When an O atom (bonded to H and O, and to Hf of the surface; donating an H bond to F; one of 2 alike) of intact adsorbed H2O2 on amorphous HfO2 with a surface fluorine density of 6.7 nm⁻² (coverage 0.84 per nm²) is calculated with HSE06 ΔSCF on r2SCAN+rVV10 geometries (remark: its lab check passed, but had no case like this; one small patch, and a learned potential made the glass; the surface is metastable, as it has a lower form; a bond of the surface opens; less sure, as electrons probably drifted into a level that the hole pulls down), the EB(O 1s) (adsorbate-free surface E_vac = 0, calibrated to one experimental line) is 540.92 eV and the O 1s CLS relative to the substrate component is 5.29 eV.